Calculated properties

Compound & System & Theory & Remark & Result \\
\hline
4H-SiC (P63mc) with a substitutional Al concentration of 3.0×10²¹/cm³ (6.25% of Si lattice sites) & dopants: neutral and periodic, site: hexagonal, neighbors: 4 C, lattice: undoped r2SCAN, site symmetry: 3m, SOC: off & HSE06 on r2SCAN geometries & this method missed its lab check; another form is close in energy, and other methods may prefer it & calculated Δ(EC − EV) on doping for the host-like band edges -0.219 eV \\
H-covered silicon (001) surface with 2×1 periodicity, apart from the reaction site, containing one subsurface As atom just under the reaction site & reaction SiH2Cl2(g) → SiH2Cl* + Cl* (dissociative adsorption) at the two atoms of one dimer (bare Si and bare Si), cell cross-section 2.36 nm² parallel to the surface & HSE06-D3(BJ)//r2SCAN+rVV10 & not checked against measurements & adsorption energy of the reactant before it reacts (negative values mean binding) -0.55 eV; E(product) − E(separated reactants) -1.63 eV \\
gaseous TaCl3(OMe) & name: trichloro(methoxo)tantalum & ωB97X-D3(BJ) & - & Hirshfeld atomic charge of Ta 0.60 e; q_Hirshfeld per Cl atom -0.17 e; Hirshfeld partial charge on the methoxido ligand -0.07 e; Hirshfeld spin population on the Ta atom 0.80; Hirshfeld spin population on each Cl atom 0.05; Hirshfeld spin population of the methoxide ligand 0.04 \\
the reaction Ir(CH2CHCH2)3(g) + 51/4 O2(g) → Ir(s) + 9 CO2(g) + 15/2 H2O(g) & - & r2SCAN+rVV10//rev-vdW-DF2 & this method missed its lab check, putting depositions too far uphill & E_elec(products) − E_elec(reactants) -54.25 eV; ΔG_rxn (200 °C, each gas at 1 bar) -55.50 eV; ΔG_rxn (300 °C, each gas at 1 bar) -55.83 eV; ΔG_rxn (400 °C, each gas at 1 bar) -56.17 eV \\
isolated neutral Ge–Hg diatomic system & lowest-lying state found, measured from the free-atom dissociation limit & scalar-relativistic Hartree-Fock & not checked against measurements & interatomic potential energy U(r) at r = 1.4 Å 36.30 eV; interatomic potential energy U(r) at r = 1.5 Å 23.72 eV; interatomic potential energy U(r) at r = 1.6 Å 15.57 eV; interatomic potential energy U(r) at r = 1.8 Å 6.724 eV; interatomic potential energy U(r) at r = 2 Å 2.844 eV; interatomic potential energy U(r) at r = 2.2 Å 1.125 eV \\
an O vacancy in amorphous In-Ga-Zn oxide (In:Ga:Zn = 2:3:1) & - & HSE & a learned potential made the glass; probably too shallow; leaves out levels buried in the valence band; some of its traps are shallow in r2SCAN, and may ionise in a larger cell & site-to-site standard deviation of the filled Kohn-Sham defect level, q = 0 0.50 eV \\
homogeneous gas-phase ligand metathesis RuCl4 + SiH3N(CH3)2 → Ru(N(CH3)2)Cl3 + SiH3Cl & - & PW6B95-D3(BJ)//ωB97X-D3(BJ) & not checked against measurements; a ground state's spin is unsure & enthalpy of reaction at 298 K -79.6 kJ/mol \\
gas-phase reaction SiMe3(NC4H8) + H2O → SiMe2(NC4H8)(OH) + CH4 & NC4H8: pyrrolidino & transition-state theory on ωB97M-V//PBE0-D3(BJ) & not checked against measurements; the barrier from the reactants' complex may be much higher & base-10 logarithm of the per-molecule reaction rate in s⁻¹ at 200 °C and p(co-reactant) = 100 Pa -18.6; base-10 logarithm of the per-molecule reaction rate in s⁻¹ at 300 °C and p(co-reactant) = 100 Pa -15.0; base-10 logarithm of the per-molecule reaction rate in s⁻¹ at 400 °C and p(co-reactant) = 100 Pa -12.5 \\